DFT results

MACE-MPA-0 (machine-learned potential) gives tetragonal Ba5P2OSe (space group P4/mmm) a G_VRH of 21.51 GPa, a VRH Young's modulus of 54.89 GPa, an elastic stiffness coefficient c11 of 83.54 GPa, an elastic stiffness coefficient c12 of 15.06 GPa, an elastic stiffness coefficient c13 of 20.73 GPa and an elastic stiffness coefficient c33 of 87.86 GPa.
PET-OMAD-S+D3(BJ) (machine-learned potential) predicts that monoclinic V2MgO2F8 (space group C2/m) has a G_VRH of 10.54 GPa, a VRH Young's modulus of 27.40 GPa and a Poisson's ratio (Voigt–Reuss–Hill average) of 0.300.
PBEsol predicts that trigonal InCdRbCl6 (space group P312) has a G_VRH of 6.53 GPa, a VRH Young's modulus of 17.34 GPa, an elastic stiffness coefficient c11 of 34.87 GPa, an elastic stiffness coefficient c12 of 18.47 GPa and an elastic stiffness coefficient c13 of 11.73 GPa.
SevenNet-0+D3(BJ) (machine-learned potential) predicts that Cu2Sc2SiGeSe8 (space group C2) has a G_VRH of 10.76 GPa, a VRH Young's modulus of 29.32 GPa, a Poisson's ratio (Voigt–Reuss–Hill average) of 0.362, a polycrystalline longitudinal sound velocity of 3.300 km/s, a polycrystalline shear wave velocity of 1.534 km/s and an elastic Debye temperature θD of 176.8 K.